DFT results

(111)-oriented Si slab terminated with one H per top atom and then given 2.6 Br-for-H substitutions per nm², recoil ejection of SiBr from the surface, SiBr recoiling as a unit along the outward normal, bound to the surface by 3 Si–Si bonds, its Si initially 2.25 Å below the uppermost atom, 1.15 nm² supercell at 0 K
functional: r²SCAN
mean length of its Si–Si bonds with the surface prior to the kick: 2.35 Å
r(Si–Br) within the group, before the kick: 2.25 Å
group Bader charge q_Bader before recoil: -0.11 e